First-principles data

## NaLiMg2Cl6 (C2/m), gap: HSE06, wavelength: 589, thickness: 500
r2SCAN with independent particles and HSE06's gap, at 589 nm results
n at 589 nm (for ħω < direct Eg): 1.68
refractive-index anisotropy Δn at 589 nm (when below the direct energy gap): 0.015

## ScAlCO (P63mc), gap: HSE06, wavelength: 589, thickness: 500
r2SCAN+rVV10 with independent particles and HSE06's gap, at 589 nm results
n at 589 nm (for ħω < direct Eg): 2.72
refractive-index anisotropy Δn at 589 nm (when below the direct energy gap): 0.295